1. V$_{9}$W$_{4}$ (R$\bar{3}$m, rhombohedral), neutral vanadium monovacancy (6-fold site), V-rich environment, 52 atoms per supercell: DFT (PBEsol) formation energy 2.35 eV
2. AgCuCdSiTe4 (I-4), Ga substituting for Cd, 1 in 5: AM05 (remark: doubtful) net spin moment of the cell 0.000 μB, largest spin moment on one atom 0.000 μB